Formula, Space group, Theory, Volume [Å³ per atom]
MoONH, P3m1, r2SCAN+rVV10, 9
ordered Mg0.25Cd0.5Zn0.25Te, No. 121, r2SCAN+rVV10, 33